Calculations on melilite-type Er₂Be₂GeO₇ (evaluated at temperature T = 600 K) with DFT-r2SCAN yield a 50% quantile of the κL-weighted phonon frequency distribution for a 100 nm grain size of 59 cm⁻¹ and a 90% quantile of the κL-weighted phonon frequency distribution for a 100 nm grain size of 413 cm⁻¹.
Calculations on Ca3In2Si3O12 (space group Ia-3d) (at 600 K) with DFT-r2SCAN yield a 50% quantile of the κL-weighted phonon frequency distribution for a 100 nm grain size of 80 cm⁻¹ and a 90% quantile of the κL-weighted phonon frequency distribution for a 100 nm grain size of 256 cm⁻¹.
With DFT-r2SCAN, we obtain for K2NiF4-type Ca₂SiO₄ (evaluated at temperature T = 600 K) a 50% quantile of the κL-weighted phonon frequency distribution for a 100 nm grain size of 164 cm⁻¹ and a 90% quantile of the κL-weighted phonon frequency distribution for a 100 nm grain size of 529 cm⁻¹.
With DFT-r2SCAN, we obtain for ZnScCrS₄ (space group Imma, orthorhombic) (evaluated at temperature T = 600 K) a 50% quantile of the κL-weighted phonon frequency distribution for a 100 nm grain size of 67 cm⁻¹ and a 90% quantile of the κL-weighted phonon frequency distribution for a 100 nm grain size of 178 cm⁻¹.